Calculated properties

Ti₆O(11-22) (P-31c, No. 163), terminated by 3 Ti, with O beneath by r2SCAN -> scalar surface stress ½ Tr f (positive if tensile) 1.8 N/m
PtSrBa₂(011) (Pnna, No. 52), terminated by half a plane of Sr, with Ba beneath by r2SCAN -> scalar surface stress ½ Tr f (positive if tensile) 0.1 N/m
marcasite-type RuSb2 (Pnnm), (110) surface, ending in Sb over Sb and 2 Ru by r2SCAN -> scalar surface stress ½ Tr f (positive if tensile) 1.6 N/m
Dy3Cu4Sn4 (Immm), (100) surface, ending in Dy3Cu4Sn4 over Dy3Cu4Sn4 by r2SCAN -> scalar surface stress ½ Tr f (positive if tensile) 1.7 N/m
LaRh5Si2 (Immm), (011) surface, ending in half a plane of La over Rh by r2SCAN -> scalar surface stress ½ Tr f (positive if tensile) 2.1 N/m
SrTiO₃ (strontium titanium trioxide) (P2₁/m, No. 11), (11-1) face, O-terminated, with 2 O beneath by r2SCAN -> scalar surface stress ½ Tr f (positive if tensile) 0.9 N/m
LaRu3B2 (P6/mmm), (10-10) surface, ending in half a plane of LaRu over B by r2SCAN -> scalar surface stress ½ Tr f (positive if tensile) 1.2 N/m
rock salt ytterbium(II) sulfide(100), YbS-terminated, with YbS beneath by r2SCAN -> scalar surface stress ½ Tr f (positive if tensile) 0.9 N/m
Rh₃Hf₂Ca(001) (P4/mmm, No. 123), terminated by half a plane of Ca, with Rh beneath by r2SCAN -> scalar surface stress ½ Tr f (positive if tensile) 1.8 N/m
In₃Rh₄Ti(114) (I4/mmm, No. 139), In3Rh4Ti-terminated, with In3Rh4Ti beneath by r2SCAN -> scalar surface stress ½ Tr f (positive if tensile) 2.8 N/m
La₂GeS(101) (I4₁/amd, No. 141), LaS-terminated, with LaGe beneath by r²SCAN+rVV10 -> scalar surface stress ½ Tr f (positive if tensile) 0.3 N/m
Sc5Ir4Si10 (P4/mbm), (110) surface, ending in half a plane of Sc over 2 Si by r2SCAN -> scalar surface stress ½ Tr f (positive if tensile) 1.8 N/m
AlPd₄MgSc₂(001) (P4/mmm, No. 123), terminated by half a plane of ScMg, with 2 Pd beneath by r2SCAN -> scalar surface stress ½ Tr f (positive if tensile) 1.3 N/m
AlGa₃(021) (Cmmm, No. 65), AlGa3-terminated, with AlGa3 beneath by r2SCAN -> scalar surface stress ½ Tr f (positive if tensile) 0.5 N/m
LiB₁₃C₂(011) (Imma, No. 74), Li-terminated, with 2 B beneath by r2SCAN -> scalar surface stress ½ Tr f (positive if tensile) -1.5 N/m
C₁₂H₁₂CdO₆(011) (C222₁, No. 20), H-terminated, with HO beneath by r²SCAN+rVV10 -> scalar surface stress ½ Tr f (positive if tensile) 0.2 N/m
Ni5Pt3 (Cmmm), (110) surface, ending in half a plane of Ni over NiPt by r2SCAN -> scalar surface stress ½ Tr f (positive if tensile) 1.7 N/m
Sc₂GeS(10-11) (R-3m, No. 166), terminated by half a plane of S, with Sc beneath by r2SCAN -> scalar surface stress ½ Tr f (positive if tensile) 0.3 N/m
LaAlSi2 (P-3m1), (10-12) surface, ending in Al over LaSi2 by r2SCAN -> scalar surface stress ½ Tr f (positive if tensile) 0.8 N/m
MnSmCsSe₃(010) (Cmcm, No. 63), Cs-terminated, with 2 Se beneath by r²SCAN+rVV10 (remark: 4f levels left out) -> scalar surface stress ½ Tr f (positive if tensile) -0.2 N/m
Ni₄Co₅(100) (I4/mmm, No. 139), terminated by half a plane of CoNi₂, with Co₂Ni beneath by r2SCAN -> scalar surface stress ½ Tr f (positive if tensile) 2.1 N/m
Ba2Cu2CoO2S2 (I4/mmm), (001) surface, ending in half a plane of Cu over S by r2SCAN -> scalar surface stress ½ Tr f (positive if tensile) -0.9 N/m
DyNi2P2 (I4/mmm), (001) surface, ending in half a plane of Dy over P by r2SCAN -> scalar surface stress ½ Tr f (positive if tensile) 1.9 N/m
InY₃N(111) (Pm-3m, No. 221), terminated by half a plane of N, with Y₃In beneath by r2SCAN -> scalar surface stress ½ Tr f (positive if tensile) 0.3 N/m
RuAg₂O₂F₄(110) (C2/m, No. 12), F-terminated, with Ag beneath by r²SCAN+rVV10 -> scalar surface stress ½ Tr f (positive if tensile) -0.4 N/m
C₉H₇NaO₇(101) (P-1, No. 2), O-terminated, with H beneath by r²SCAN+rVV10 -> scalar surface stress ½ Tr f (positive if tensile) 0.1 N/m
Ag2NiO2 (C2/m), (110) surface, ending in O over Ag by r2SCAN -> scalar surface stress ½ Tr f (positive if tensile) 0.1 N/m
GaCd₂AgS₄(101) (I-42m, No. 121), terminated by half a plane of Ag, with S beneath by r2SCAN -> scalar surface stress ½ Tr f (positive if tensile) -0.2 N/m
Li13Sn5 (P-3m1), (10-11) surface, ending in half a plane of Sn over Li, Li, Li, Li, Sn, Li, Li and Sn by r2SCAN -> scalar surface stress ½ Tr f (positive if tensile) 0.2 N/m
Sc₆GeTe₃Se₂(010) (C2/m, No. 12), Sc₂TeSe-terminated, with Sc₂GeTe beneath by r2SCAN -> scalar surface stress ½ Tr f (positive if tensile) 1.1 N/m
Ba3Sn5 (Cmcm), (110) surface, ending in Sn over Ba by r2SCAN -> scalar surface stress ½ Tr f (positive if tensile) 0.1 N/m
PdBa₂As₂(100) (C2/m, No. 12), Ba-terminated, with As beneath by r²SCAN+rVV10 -> scalar surface stress ½ Tr f (positive if tensile) 0.3 N/m